Computed values

According to MACE-MPA-0 (machine-learned potential), a Zr_Sc center in ordered Sc0.5In0.5N (Pmc2_1) (on 1 of 8 sublattice sites) has a substitution energy of 0.36 eV. At the r²SCAN level, Sn substituting for Ga in Y3GaS6 (Cmc21) (1 in 4) shows a substitution energy of 1.95 eV. According to r²SCAN, V substituting for Ta in TaMoN (P4/nmm) (1 in 8) has a substitution energy of 0.43 eV. At the PET-OMAD-S (machine-learned potential) level, Te substituting for Se in La3BiSe2 (P-3m1) (1 in 8) shows a substitution energy of 0.99 eV. At the GGA-PBEsol level, a Ni_Pt center (6-fold site) in La3Pt4Ga4 (C2/m) (on 1 of 12 sublattice sites) shows a substitution energy of 1.20 eV. According to HSE, a Si_Ge center in FeAl6Ge2 (P31m) (on 1 of 12 sublattice sites) has a substitution energy of -0.02 eV. According to r²SCAN, an O_S center in Ca2BiS (R-3m) (on 1 of 7 sublattice sites) (remark: doubtful) has a substitution energy of -1.00 eV. According to r²SCAN, a Zn_Al center (7-fold site) in Mg2La3Al7 (R-3m) (on 1 of 28 sublattice sites) has a substitution energy of 0.03 eV.